Simulation summary

Task: estimate the r2SCAN+rVV10 result for trirutile Fe2TeO6.
Answer: net magnetic moment 0.00 μB/atom

Task: estimate the r2SCAN result for AuCdSn [F-43m].
Answer: net magnetic moment 0.00 μB/atom

Task: estimate the PBE result for B2 ZrCo [Pm-3m].
Answer: net magnetic moment 0.47 μB/atom

Q: What does PBE give for K4TiSe4 [I-4]?
A: The net magnetic moment is 0.00 μB/atom.